With PBEsol, we obtain for LaTiPt2Ge2 (#164) (remark: doubtful) a room-temperature resistivity of 53 μΩ-cm.